Computed values

interstitial H at the coincidence interface of C54 TiSi2(001) with Si-terminated 3C-SiC(111) (interfacial area of 0.59 nm² per solute, 3:7 surface-cell matching, rotated 10.7°, strains of 1.6% and 1% applied to SiC, a the shortest and c the longest lattice axis) was studied in r2SCAN (remark: not checked against measurements; an idealized interface, with no sites tried inside the SiC), where its ground-state-site segregation energy from an interstitial site in bulk TiSi2 (negative if energetically favourable) equals -0.29 eV.

interstitial O at the (101) twin boundary in C54 TiSi2 (most stable interstitial site, one solute atom per 0.80 nm², with a the shortest axis and c the longest) was studied in r2SCAN (remark: not checked against measurements), where its solute segregation energy from a bulk interstitial position in TiSi2 (negative for binding) equals -0.46 eV.

interstitial C at the coincidence interface of C54 TiSi2(001) with bcc Ta(110) (one solute atom per 1.18 nm², matched at 6:15 surface cells, rotated by 10.7°, Ta strained by 1.6% and 0.2%, with a the shortest axis and c the longest) was studied in r2SCAN (remark: not checked against measurements; an idealized interface, with no sites tried inside the Ta), where its ground-state-site segregation energy from an interstitial site in bulk TiSi2 (negative if energetically favourable) equals -3.20 eV.